According to hybrid DFT (HSE06), CsScPb intermetallic [P4/nmm, no. 129] has a calculated bandgap energy of 1.21 eV.

According to DFT (r2SCAN), niobium selenide (NbSe₄) [C2/c, no. 15] has a magnetization M of 0.00 μB/atom.